crystal & symmetry & functional & remark & enthalpy of mixing ΔH_mix from the P1 end members In4Sn3O12 and In4Hf3O12 [meV/atom] \\
\hline
triclinic SnHf2In4O12 & P1, triclinic & WC & doubtful: it includes the strain energy of another functional's geometry & 8.695 \\